Calculated properties

[DFT (PBEsol)] Al1 Mn5 Nb4 (P4/mmm), neutral Mn vacancy (VMn) (next to 6 Mn and 8 Nb), 40-atom cell: electronic density of states near the Fermi level (within about 0.4 eV) = 0.846 states/eV per atom, DOS spin polarization near E_F = -22.25 %, maximum spin magnetic moment on a single atom = 1.364 Bohr magnetons
[r2SCAN+SOC] Al1 Pt2 Y1 (R-3m): electronic density of states near the Fermi level (within about 0.4 eV) = 0.446 states/eV per atom
[v2-sregTM] In1 Pd1 Pt1 Y1 (P6_3mc), Sr substitutional on Y (SrY), 1 in 8: electronic density of states near the Fermi level (within about 0.4 eV) = 0.529 states/eV per atom
[r2SCAN meta-GGA] monoclinic V6C5 (C2/m): electronic density of states near the Fermi level (within about 0.4 eV) = 0.464 states/eV per atom
[DFT-LDA] Ca2Ni4ZnP3 (P-4m2), neutral Ni vacancy (site 2 of 3), 30-atom cell: electronic density of states near the Fermi level (within about 0.4 eV) = 0.520 states/eV per atom
[HSE06 hybrid DFT] Hf1 N7 Zr6 (C2/m), neutral N vacancy (VN) (site 2 of 4), 28-atom cell: electronic density of states near the Fermi level (within about 0.4 eV) = 0.282 states/eV per atom
[r2SCAN meta-GGA] CaYRh4Ge4 (P4/mmm), Sc substituting for Y, 1 in 4: electronic density of states near the Fermi level (within about 0.4 eV) = 0.409 states/eV per atom
[optB88-vdW] Hf1 In1 N2 (P4/nmm): electronic density of states near the Fermi level (within about 0.4 eV) = 0.191 states/eV per atom
[r2SCAN+D3(BJ)+SOC] Hf1 Se7 Te3 Zr4 (P3m1), neutral Se vacancy (VSe) (site 2 of 7), 45-atom cell: electronic density of states near the Fermi level (within about 0.4 eV) = 0.317 states/eV per atom
[DFT (PBEsol)] Co1 Hf1 Ni4 (F-43m), neutral Hf vacancy (VHf), 24-atom cell: electronic density of states near the Fermi level (within about 0.4 eV) = 1.405 states/eV per atom, DOS spin polarization near E_F = -53.19 %, total magnetic moment per cell = 12.25 Bohr magnetons, maximum spin magnetic moment on a single atom = 1.828 Bohr magnetons
[DFT (PBEsol)] Ga2 In2 S1 Te5 (Cm): electronic density of states near the Fermi level (within about 0.4 eV) = 0.102 states/eV per atom
[DFT-LDA] As1 In3 Sb2 (P1): electronic density of states near the Fermi level (within about 0.4 eV) = 0.381 states/eV per atom
[DFT (PBEsol)] alpha-Cr, substitutional Sb dopant (SbCr), 1 in 32: electronic density of states near the Fermi level (within about 0.4 eV) = 0.753 states/eV per atom
[r2SCAN meta-GGA] fluorite-type PtIn2, Sn substitutional on Pt (SnPt), 25% Sn: electronic density of states near the Fermi level (within about 0.4 eV) = 0.302 states/eV per atom
[DFT (PBEsol)] C2 Hf1 S2 Sc3 (P3m1): electronic density of states near the Fermi level (within about 0.4 eV) = 0.258 states/eV per atom
[HSE12s] Cr3Si-type V3Ge: electronic density of states near the Fermi level (within about 0.4 eV) = 0.896 states/eV per atom
[optB88-vdW] Ni1 Sb1 Yb1 (F-43m), Co substitutional on Ni (CoNi), 1 in 8 (remark: 4f moments left out): electronic density of states near the Fermi level (within about 0.4 eV) = 0.955 states/eV per atom, DOS spin polarization near E_F = -7.73 %, total magnetic moment per cell = 2.02 Bohr magnetons, maximum spin magnetic moment on a single atom = 1.087 Bohr magnetons
[DFT-LDA] Ni1 Te1 (R3m), Se substitutional on Te (SeTe), 1 in 15: electronic density of states near the Fermi level (within about 0.4 eV) = 0.581 states/eV per atom
[mBEEF] LaAg3Al2 (P6/mmm): electronic density of states near the Fermi level (within about 0.4 eV) = 0.525 states/eV per atom
[HSE06 hybrid DFT] In2 Ir1 Rh1 (P4/mmm), Ni substitutional on Rh (NiRh), 1 in 8: electronic density of states near the Fermi level (within about 0.4 eV) = 0.315 states/eV per atom
[vdW-DF3-opt1] Ba2 Nb1 O6 Ti1 (Fm-3m) (remark: doubtful): electronic density of states near the Fermi level (within about 0.4 eV) = 0.200 states/eV per atom
[SCAN] Co1 O3 Pd1 (R-3), neutral native Co interstitial (Co_i), 40-atom cell: electronic density of states near the Fermi level (within about 0.4 eV) = 0.662 states/eV per atom
[DFT (PBEsol)] Ir1 Ni1 Pt1 Ru1 Si4 (Ima2): electronic density of states near the Fermi level (within about 0.4 eV) = 0.363 states/eV per atom, energy relative to the composition-weighted average of Ir2PtNiSi4 and Ru2PtNiSi4 in their Amm2 forms = -8.959 meV/atom
[DFT (PBEsol)] Zr3AlC2 MAX phase (P6_3/mmc), Cl substitutional on C (ClC), 1 in 12: electronic density of states near the Fermi level (within about 0.4 eV) = 0.347 states/eV per atom